amorphous InGaZnO4 of low density (5.53 g/cm³), O atom (bonded to 1 In and 3 Zn; 3.88 Å from the defect) at an O vacancy holding two H (charge +2; as one H on metal and a hydroxyl; the missing O was bonded to 1 Ga and 2 Zn; nearest metals Ga at 2.1 Å, Zn at 2.2 Å, Zn at 2.5 Å, Zn at 3.3 Å and Ga at 3.9 Å) by r²SCAN (remark: such values missed their lab check; a learned potential made the glass) => ¹⁷O quadrupolar coupling constant C_Q 1.86 MHz, electric-field-gradient (EFG) asymmetry η 0.47
OH-terminated amorphous Al₂O₃ (7.2 OH nm⁻²), C atom (in C3H7Cl2Si; bonded to 3 H and C) of reacted Si(nPr)Cl3 (split into C3H7Cl2Si (on O) and Cl (with no bond to the surface)), adsorption density 0.90 nm⁻² by HSE06 ΔSCF on r2SCAN+rVV10 geometries (remark: not checked against measurements; one small patch, and a learned potential made the glass; the surface is metastable, as it has a lower form; other products may be lower) => core-level C 1s binding-energy shift (relative to C bonded to 3 H and C in gaseous Si(nPr)Cl3) -0.93 eV